First-principles data

A Mg-for-Si substitution next to a vanadium-for-Si substitution in 4H-carborundum [P6_3mc, hexagonal] (4H polytype, charge state -1, point group Cs) was studied in RPBE at r2SCAN's lattice (remark: the structure may be metastable in r2SCAN), where its average Mg–C bond length over 4 bonds to the defect Mg equals 2.090 angstrom.